DFT results

Task: estimate the LAK result for orthorhombic MgPbZn₂Te₄ (space group No. 38) (in the MgCdZn₂Te₄ lattice).
Answer: hole effective mass (harmonic mean over directions) 0.387 mₑ

Task: estimate the rev-vdW-DF2 result for rhombohedral NbS₂ (space group No. 166).
Answer: density of electronic states g(E) within roughly 0.2 eV on either side of the Fermi level 0.616 states/eV per atom and average vF 4.233 10⁵ m/s

Task: estimate the SCAN+rVV10 result for Ti2V2C3 (space group R3m) (remark: doubtful: it includes the strain energy of another functional's geometry).
Answer: formation energy -0.7 eV per atom

Q: What does HSE06+D3 give for hexagonal SbCl₅ (space group No. 194) (under 1 GPa)?
A: The calculated Eg (direct) is 2.975 eV.

Task: estimate the MACE-MPA-0 (machine-learned potential) result for hexagonal Ti₃Pt₃Si₂Ge (space group No. 174).
Answer: lowest zone-center optical phonon frequency (negative if imaginary) 60.47 cm-1

Q: What does PBE0 give for trigonal Na₃CrBr₆ (space group No. 163) (in the Na₃CrCl₆ lattice)?
A: The magnetic moment is 0.3 μ_B/atom.

Task: estimate the MACE-MPA-0 (machine-learned potential) result for orthorhombic Ca₂PtSn (space group No. 36) (remark: without LO-TO splitting).
Answer: highest-frequency Γ mode without LO–TO splitting 201 cm-1

Q: What does SevenNet-0 (machine-learned potential) give for Sc3VCo4 (space group R-3m)?
A: The elastic constant C44 is 31.81 GPa, the Poisson's ratio (Voigt–Reuss–Hill average) is 0.398, the longitudinal sound speed in the polycrystalline material is 5.670 km s⁻¹, the transverse sound velocity vt of the polycrystalline aggregate is 2.337 km s⁻¹ and the elastic-constant Debye temperature TD is 323.4 K.

Q: What does DFT (PBEsol) give for monoclinic LuHO₂ (space group No. 11) (in the DyHO₂ lattice)?
A: The average nearest-neighbor distance ⟨dNN⟩ is 1.608 Å and the average distance from the Lu site to its 7 nearest neighbors is 2.318 Å.

Task: estimate the r2SCAN meta-GGA result for rhombohedral In₂Al₃AsP₄ (space group No. 160).
Answer: calculated electronic band gap 1.2 eV

Task: estimate the HSE06 hybrid DFT result for A15 Ta₃Sn.
Answer: density of electronic states g(E) within roughly 0.2 eV on either side of the Fermi level 0.706 states/eV per atom

Q: What does DFT-LDA give for rocksalt YN (+1.6% (110) biaxial strain, out-of-plane dimension fixed) (remark: without LO-TO splitting)?
A: The highest-frequency Γ mode without LO–TO splitting is 195 cm-1.

Q: What does r2SCAN meta-GGA give for tetragonal Fe₂Co (space group No. 139)?
A: The magnetic moment is 2.5 μ_B/atom.

Q: What does DFT (PBEsol) give for orthorhombic SrCaCuO₂F₂ (space group No. 63) (in the SrPbCuO₂F₂ lattice)?
A: The bulk modulus is 68 GPa.

Task: estimate the r2SCAN meta-GGA result for Sc2CoGaGe (space group C2/m) (-1.5% uniaxial strain along [100]).
Answer: density of electronic states g(E) within roughly 0.2 eV on either side of the Fermi level 0.581 states/eV per atom, strain energy per atom 1.831 meV/atom and uniaxial stress (tension positive) -2.313 GPa

Q: What does DFT (PBEsol) give for monoclinic Ag₂ScAlS₂Te₂ (space group No. 5) (in the Ag₂AlGaS₂Te₂ lattice)?
A: The calculated electronic band gap is 0.9 eV.